DFT results

## Pb₂RbF₇ in #65
DFT-r2SCAN results
ρλ along the worst axis: 74.6 ×10⁻¹⁶ Ω m²

## Al₈Zn₃Y₃ in #71
DFT-r2SCAN results
ρλ along the worst axis: 30.7 ×10⁻¹⁶ Ω m²

## FeSc₃ in #71
DFT-r2SCAN results
ρλ along the worst axis: 48.7 ×10⁻¹⁶ Ω m²

## Pt₂ScB in #180
DFT-r2SCAN results
ρλ along the worst axis: 94.6 ×10⁻¹⁶ Ω m²